{"compound": "Nb2V3Pt", "space_group": "Cmmm", "method": "r²SCAN", "ρ [g/cm³]": 9.809, "average distance from each atom to its closest neighbor [Å]": 2.667, "cell parameter a [Å]": 4.383, "lattice parameter b [Å]": 12.96, "lattice parameter c [Å]": 3.180, "avg. 1NN shell distance (V site) [Å]": 2.833}
{"compound": "Rb2GeSb2", "space_group": "Ibam", "method": "HSE06", "ρ [g/cm³]": 3.964, "average distance from each atom to its closest neighbor [Å]": 3.092, "cell parameter a [Å]": 7.695, "lattice parameter b [Å]": 14.75, "lattice parameter c [Å]": 7.193, "average nearest-neighbor distance at the 4-coordinate Ge site [Å]": 2.672}
{"compound": "BaAgNiAl5", "space_group": "C2/m", "method": "r²SCAN", "ρ [g/cm³]": 4.684, "average distance from each atom to its closest neighbor [Å]": 2.562, "cell parameter a [Å]": 8.365, "lattice parameter b [Å]": 10.21, "lattice parameter c [Å]": 8.350, "interaxial angle β in the conventional cell [°]": 119.3}
{"compound": "VRh7", "space_group": "P-6m2", "method": "r²SCAN", "ρ [g/cm³]": 11.78, "average distance from each atom to its closest neighbor [Å]": 2.653, "cell parameter a [Å]": 5.403, "lattice parameter c [Å]": 4.300, "average nearest-neighbor distance at the 12-coordinate Rh site [Å]": 2.679}
{"compound": "Ir2Rh3Ag", "space_group": "P3m1", "method": "PBEsol", "ρ [g/cm³]": 15.59, "average distance from each atom to its closest neighbor [Å]": 2.661, "cell parameter a [Å]": 2.715, "lattice parameter c [Å]": 13.37, "average nearest-neighbor distance at the 12-coordinate Rh site [Å]": 2.703}
{"compound": "Sn4Ta4TeSe3", "space_group": "I4mm", "method": "r2SCAN+D3(BJ)", "ρ [g/cm³]": 9.386, "average distance from each atom to its closest neighbor [Å]": 2.779, "cell parameter a [Å]": 5.346, "lattice parameter c [Å]": 19.36, "avg. 1NN shell distance (Sn site) [Å]": 3.203}
{"compound": "In2GaBP4", "space_group": "I-42m", "method": "r²SCAN", "ρ [g/cm³]": 4.454, "average distance from each atom to its closest neighbor [Å]": 2.204, "cell parameter a [Å]": 5.403, "lattice parameter c [Å]": 11.09, "avg. 1NN shell distance (P site) [Å]": 2.033}
{"compound": "Y4PdPtN4", "space_group": "Cmmm", "method": "r²SCAN", "ρ [g/cm³]": 7.863, "average distance from each atom to its closest neighbor [Å]": 2.182, "cell parameter a [Å]": 4.859, "lattice parameter b [Å]": 12.76, "lattice parameter c [Å]": 4.859, "average nearest-neighbor distance at the 5-coordinate Y site [Å]": 2.406}
{"compound": "Sn4Se3S", "space_group": "C2", "method": "r²SCAN", "ρ [g/cm³]": 5.544, "average distance from each atom to its closest neighbor [Å]": 2.852, "cell parameter a [Å]": 5.395, "lattice parameter b [Å]": 15.21, "lattice parameter c [Å]": 5.431, "interaxial angle β in the conventional cell [°]": 90.31}
{"compound": "Cd2Ta3O8", "space_group": "C2/m", "method": "r²SCAN", "ρ [g/cm³]": 8.575, "average distance from each atom to its closest neighbor [Å]": 2.039, "cell parameter a [Å]": 11.75, "lattice parameter b [Å]": 6.042, "lattice parameter c [Å]": 5.266, "interaxial angle β in the conventional cell [°]": 111.9}
{"compound": "antifluorite Mg2Ge", "space_group": "Fm-3m", "system": "+2% uniaxial strain along [001]", "method": "HSE06", "ρ [g/cm³]": 3.072, "average distance from each atom to its closest neighbor [Å]": 2.772, "shortest Mg–X distance (X in the first shell) [Å]": 2.772, "largest Mg–ligand distance in the first coordination shell [Å]": 2.772, "strain averaged over the two transverse directions [%]": -0.392, "experiment": "unstrained Mg2Ge (Fm-3m): density 3.086 g/cm³"}
{"compound": "Mn3As", "space_group": "P6322", "method": "PBEsol", "remark": "not the ground state", "ρ [g/cm³]": 7.074, "average distance from each atom to its closest neighbor [Å]": 2.373, "cell parameter a [Å]": 5.596, "lattice parameter c [Å]": 4.150, "average nearest-neighbor distance at the 6-coordinate As site [Å]": 2.373}
{"compound": "SnZn5Se5Te", "space_group": "P3m1", "method": "r²SCAN", "ρ [g/cm³]": 5.171, "average distance from each atom to its closest neighbor [Å]": 2.494, "cell parameter a [Å]": 4.056, "average nearest-neighbor distance at the 6-coordinate Zn site [Å]": 2.933}
{"compound": "Nb4CdGaC2", "space_group": "P-6m2", "method": "r²SCAN", "ρ [g/cm³]": 7.913, "average distance from each atom to its closest neighbor [Å]": 2.367, "cell parameter a [Å]": 3.158, "lattice parameter c [Å]": 14.04, "average nearest-neighbor distance at the 12-coordinate Cd site [Å]": 3.114}
{"compound": "Al5N3As2", "space_group": "I4/mmm", "method": "r²SCAN", "ρ [g/cm³]": 4.174, "average distance from each atom to its closest neighbor [Å]": 2.035, "cell parameter a [Å]": 3.198, "lattice parameter c [Å]": 25.42, "avg. 1NN shell distance (Al site) [Å]": 2.082}
{"compound": "CaCu5AlGa", "space_group": "Cmcm", "method": "r²SCAN", "ρ [g/cm³]": 6.441, "average distance from each atom to its closest neighbor [Å]": 2.538, "cell parameter a [Å]": 5.454, "lattice parameter b [Å]": 13.13, "lattice parameter c [Å]": 6.543, "avg. 1NN shell distance (Cu site) [Å]": 2.823}